With transition-state theory on optB88-vdW//r2SCAN+rVV10, we obtain for the reaction Mo(CO)6 → Mo(CO)5* + CO at a full inhibitor layer of pivalic acid (bound by tBuCOOH + OH* → C5H9O2* + H2O; 2.8 per nm²) on non-crystalline SiO2 with 4.1 surface OH groups per square nanometer (10 Pa gas pressure, 1.45 nm² cell) (remark: not checked against measurements; one patch of a glass that a learned potential made; the slab has a lower form; with estimated vibrations) a lg(r_net / s⁻¹) per site, competing pathways excluded, T = 150 °C of -15.9, a lg(r_net / s⁻¹) per site, competing pathways excluded, T = 250 °C of -13.0 and a lg(r_net / s⁻¹) per site, competing pathways excluded, T = 350 °C of -10.9.